We ran PBEsol + transition-state theory with r2SCAN vibrations on PtAl2 (space group Fm-3m) (stoichiometric crystal) (remark: the same calculation in r2SCAN missed its lab check on diffusion in compounds; a lower path may exist) and found that its local Arrhenius slope −k$_{B}$ ∂ln D/∂(1/T) at 300 °C for net-transport, non-tracer D of whole formula units is 2.87 eV, its log10 of the mass-transport (not tracer) diffusion coefficient of whole formula units in cm²/s at 100 °C is -39.9, its log10 of the mass-transport (not tracer) diffusion coefficient of whole formula units in cm²/s at 300 °C is -26.4 and its log10 of the mass-transport (not tracer) diffusion coefficient of whole formula units in cm²/s at 400 °C is -22.7.
When ScSi (space group Cmcm) (stoichiometric crystal) is calculated with r2SCAN + transition-state theory with r2SCAN vibrations (remark: this method missed its lab check on diffusion in compounds; a lower path may exist), the E$_{a}$(D$_{f}$.u., ∥ b, 300 °C) for net transport of whole formula units, non-tracer is 5.11 eV, the common logarithm of the b-axis net-transport diffusivity (not the tracer value) of whole formula units in cm²/s at 100 °C is -67.9, the common logarithm of the b-axis net-transport diffusivity (not the tracer value) of whole formula units in cm²/s at 300 °C is -43.7, the common logarithm of the b-axis net-transport diffusivity (not the tracer value) of whole formula units in cm²/s at 400 °C is -37.0, the D$_{0}$ for net transport of whole formula units (not tracer), ∥ b is 20 cm²/s and the pressure-derived activation volume V$_{a}$ of the formula-unit mass-transport diffusivity (non-tracer), along [010] is 0.68 atomic volumes.
We ran PBEsol + transition-state theory with r2SCAN vibrations on Rh$_{2}$Si (space group Pnma, #62) (0.2 atomic percent excess silicon) (remark: the same calculation in r2SCAN missed its lab check on diffusion in compounds; a lower path may exist) and found that its E$_{a}$ of the formula-unit net-transport diffusivity (not tracer) at 300 °C, ∥ c is 2.34 eV, its base-10 logarithm of the formula-unit diffusion coefficient for net, non-tracer transport parallel to c, in cm²/s, at 100 °C is -34.3, its base-10 logarithm of the formula-unit diffusion coefficient for net, non-tracer transport parallel to c, in cm²/s, at 300 °C is -23.3 and its base-10 logarithm of the formula-unit diffusion coefficient for net, non-tracer transport parallel to c, in cm²/s, at 400 °C is -20.2.
When Cu$_{3}$Al (space group Pmmn, #59) (exact stoichiometry, axes chosen so that b > a) is calculated with r2SCAN + transition-state theory with r2SCAN vibrations (remark: this method missed its lab check on diffusion in compounds; leaves out a mechanism that could be faster; a lower path may exist), the E$_{a}$ of the formula-unit net-transport diffusivity (not tracer) at 300 °C, ∥ c is 2.23 eV, the base-10 logarithm of the formula-unit diffusion coefficient for net, non-tracer transport parallel to c, in cm²/s, at 100 °C is -31.2, the base-10 logarithm of the formula-unit diffusion coefficient for net, non-tracer transport parallel to c, in cm²/s, at 300 °C is -20.6, the base-10 logarithm of the formula-unit diffusion coefficient for net, non-tracer transport parallel to c, in cm²/s, at 400 °C is -17.7, the frequency factor D$_{0}$ for net mass transport of complete formula units along [001], not tracer diffusion is 0.1 cm²/s and the ΔV* of the net-transport diffusivity of whole formula units (not tracer), along c is 0.91 atomic volumes.
When YSi (space group Cmcm) (stoichiometric crystal) is calculated with r2SCAN + transition-state theory with r2SCAN vibrations (remark: this method missed its lab check on diffusion in compounds; a lower path may exist), the Arrhenius activation energy of the a-axis mass-transport diffusion coefficient of complete formula units (not a tracer coefficient) at 300 °C is 4.39 eV, the log10 D$_{a}$ of whole formula units (D$_{a}$ in cm²/s, net transport along a, not tracer) at 100 °C is -59.1, the log10 D$_{a}$ of whole formula units (D$_{a}$ in cm²/s, net transport along a, not tracer) at 300 °C is -38.4, the log10 D$_{a}$ of whole formula units (D$_{a}$ in cm²/s, net transport along a, not tracer) at 400 °C is -32.7, the pre-exponential D$_{0}$ of the net-transport diffusivity of entire formula units in the a direction (not a tracer diffusivity) is 2 cm²/s and the activation volume of the non-tracer, net-transport diffusivity of entire formula units in the [100] direction is 0.30 atomic volumes.
We ran r2SCAN + transition-state theory with r2SCAN vibrations on PdSi (space group Pnma, #62) (0.2 atomic percent excess palladium) (remark: this method missed its lab check on diffusion in compounds; a lower path may exist) and found that its E$_{a}$(D$_{f}$.u., ∥ b, 300 °C) for net transport of whole formula units, non-tracer is 0.87 eV, its common logarithm of the b-axis net-transport diffusivity (not the tracer value) of whole formula units in cm²/s at 100 °C is -18.4, its common logarithm of the b-axis net-transport diffusivity (not the tracer value) of whole formula units in cm²/s at 300 °C is -14.2, its common logarithm of the b-axis net-transport diffusivity (not the tracer value) of whole formula units in cm²/s at 400 °C is -13.1, its D$_{0}$ for net transport of whole formula units (not tracer), ∥ b is 3e-07 cm²/s and its pressure-derived activation volume V$_{a}$ of the formula-unit mass-transport diffusivity (non-tracer), along [010] is -0.91 atomic volumes.
When Pt$_{2}$Si (space group I4/mmm, #139) (0.2 atomic percent excess silicon) is calculated with PBEsol + transition-state theory with r2SCAN vibrations (remark: the same calculation in r2SCAN missed its lab check on diffusion in compounds; a lower path may exist), the E$_{a}$ of the formula-unit net-transport diffusivity (not tracer) at 300 °C, ⊥ c is 1.68 eV, the log10 of the mass-transport (not tracer) diffusion coefficient of whole formula units in cm²/s at 100 °C in the basal plane is -26.2, the log10 of the mass-transport (not tracer) diffusion coefficient of whole formula units in cm²/s at 300 °C in the basal plane is -18.3 and the log10 of the mass-transport (not tracer) diffusion coefficient of whole formula units in cm²/s at 400 °C in the basal plane is -16.1.
We ran PBEsol + transition-state theory with r2SCAN vibrations on Al$_{3}$Ta (space group I4/mmm, #139) (TiAl3-type (D0_22), 0.2 at.% Al-rich) (remark: the same calculation in r2SCAN missed its lab check on diffusion in compounds; a lower path may exist) and found that its E$_{a}$ of the formula-unit net-transport diffusivity (not tracer) at 300 °C, ∥ c is 5.35 eV, its base-10 logarithm of the formula-unit diffusion coefficient for net, non-tracer transport parallel to c, in cm²/s, at 100 °C is -71.8, its base-10 logarithm of the formula-unit diffusion coefficient for net, non-tracer transport parallel to c, in cm²/s, at 300 °C is -46.5 and its base-10 logarithm of the formula-unit diffusion coefficient for net, non-tracer transport parallel to c, in cm²/s, at 400 °C is -39.5.
When RhSi (space group P2$_{1}$3, #198) (0.2 atomic percent excess silicon) is calculated with RPBE + transition-state theory with r2SCAN vibrations (remark: the same calculation in r2SCAN missed its lab check on diffusion in compounds; a lower path may exist), the local Arrhenius slope −k$_{B}$ ∂ln D/∂(1/T) at 300 °C for net-transport, non-tracer D of whole formula units is 2.55 eV, the log10 of the mass-transport (not tracer) diffusion coefficient of whole formula units in cm²/s at 100 °C is -36.4, the log10 of the mass-transport (not tracer) diffusion coefficient of whole formula units in cm²/s at 300 °C is -24.4 and the log10 of the mass-transport (not tracer) diffusion coefficient of whole formula units in cm²/s at 400 °C is -21.0.
We ran PBEsol + transition-state theory with r2SCAN vibrations on HfAl (space group Cmcm, #63) (0.2 atomic percent excess aluminum) (remark: the same calculation in r2SCAN missed its lab check on diffusion in compounds; a lower path may exist) and found that its Arrhenius activation energy of the a-axis mass-transport diffusion coefficient of complete formula units (not a tracer coefficient) at 300 °C is 3.92 eV, its log10 D$_{a}$ of whole formula units (D$_{a}$ in cm²/s, net transport along a, not tracer) at 100 °C is -55.3, its log10 D$_{a}$ of whole formula units (D$_{a}$ in cm²/s, net transport along a, not tracer) at 300 °C is -37.1 and its log10 D$_{a}$ of whole formula units (D$_{a}$ in cm²/s, net transport along a, not tracer) at 400 °C is -31.9.
We ran r2SCAN + transition-state theory with r2SCAN vibrations on Al$_{3}$Ni (space group Pnma, #62) (0.2 atomic percent excess nickel) (remark: this method missed its lab check on diffusion in compounds; leaves out a mechanism that could be faster; a lower path may exist) and found that its E$_{a}$(D$_{f}$.u., ∥ b, 300 °C) for net transport of whole formula units, non-tracer is 1.81 eV, its common logarithm of the b-axis net-transport diffusivity (not the tracer value) of whole formula units in cm²/s at 100 °C is -26.4, its common logarithm of the b-axis net-transport diffusivity (not the tracer value) of whole formula units in cm²/s at 300 °C is -17.9, its common logarithm of the b-axis net-transport diffusivity (not the tracer value) of whole formula units in cm²/s at 400 °C is -15.5, its D$_{0}$ for net transport of whole formula units (not tracer), ∥ b is 0.009 cm²/s and its pressure-derived activation volume V$_{a}$ of the formula-unit mass-transport diffusivity (non-tracer), along [010] is 1.05 atomic volumes.
We ran r2SCAN + transition-state theory with r2SCAN vibrations on Ni2Al3 (space group P-3m1) (stoichiometric crystal) (remark: this method missed its lab check on diffusion in compounds; leaves out a mechanism that could be faster; a lower path may exist) and found that its E$_{a}$ of the formula-unit net-transport diffusivity (not tracer) at 300 °C, ⊥ c is 3.63 eV, its log10 of the mass-transport (not tracer) diffusion coefficient of whole formula units in cm²/s at 100 °C in the basal plane is -49.9, its log10 of the mass-transport (not tracer) diffusion coefficient of whole formula units in cm²/s at 300 °C in the basal plane is -32.8, its log10 of the mass-transport (not tracer) diffusion coefficient of whole formula units in cm²/s at 400 °C in the basal plane is -28.1, its in-plane (basal) D$_{0}$ of the net-transport diffusivity of complete formula units, not tracer is 0.1 cm²/s and its basal-plane activation volume for net diffusive transport of whole formula units (not tracer diffusion) is 0.52 atomic volumes.